DFT results

tetragonal HfTiC2 (110) surface (P4/mmm, no. 123), 4.5 Å thick layer by GGA-PBEsol → mean distance to the nearest neighbour 2.131 Å, distance between the film's outermost nuclei 2.246 Å, shortest distance between two atoms 2.026 Å
orthorhombic Ta2NbN3 (Amm2, no. 38) by r²SCAN → lattice constant a 2.885 Å, lattice constant b 2.944 Å, lattice constant c 15.30 Å
hexagonal Mg3La3Tl2Ga (P-6, no. 174) by PBE+D3(BJ) (remark: doubtful: it includes the strain energy of another functional's geometry) → energy of mixing from MgLaTl and MgLaGa in the P-62m structure -1.458 meV/atom
C40 tantalum disilicide (0001) surface (P6222, no. 180), 8.7 Å thick layer by vdW-DF-cx → work function 4.34 eV [lab value: TaSi2 (P6222): work function = 4.71 eV (298 K)]
trigonal InYAl2N4 (11-20) surface (P3m1, no. 156), 6.8 Å thick layer by MACE-MPA-0 (machine-learned potential) → surface energy 0.90 J/m²
wurtzite aluminium arsenide (10-10) surface (P63mc, no. 186), 13.9 Å thick layer by PET-MAD-S 1.6 (machine-learned potential) → surface energy 0.75 J/m²
Sn2ZnO3, two-dimensional structure by GGA-PBE → ionization potential 5.18 eV
MgCd2SeTe2 (P3m1), Bi substituting for Te (next to 4 Cd), 1 in 8 by GGA-PBEsol (remark: doubtful: the moment doesn't fit the electron count, so bands are partly filled on this k-mesh) → net spin moment of the cell 0.553 μB, largest spin moment on one atom 0.141 μB
orthorhombic Co3NiGeSi3 (Amm2, no. 38) by GGA-PBEsol (remark: doubtful: the cell and its end members may not have kept one structure) → energy of mixing from Ni4GeSi3 and Co4GeSi3 in the Amm2 structure -11.72 meV/atom
monoclinic K6Si2O7 (P21/c, no. 14), neutral H in an interstitial position, 30-atom host supercell, chemical potentials taken from the elemental phases by r²SCAN → formation energy 2.22 eV
CuPt-ordered Ga2PAs, neutral missing Ga atom (next to 1 As and 3 P), 28-atom host supercell, chemical potentials taken from the elemental phases by r²SCAN (remark: doubtful: it includes the strain energy of another functional's geometry) → formation energy 4.54 eV
hexagonal KSnP (P63mc, no. 186), neutral missing K atom, supercell of 24 atoms by GGA-PBEsol → calculated widest gap near the Fermi level 0.897 eV, calculated gap between filled and empty levels 0.000 eV